First-principles data

[HSE06] monoclinic LiH2SeI (space group #4): computed direct gap Eg^dir = 4.81 eV
[HSE06] rhombohedral InPrS2 (space group #166) (remark: 4f levels left out): computed direct gap Eg^dir = 2.23 eV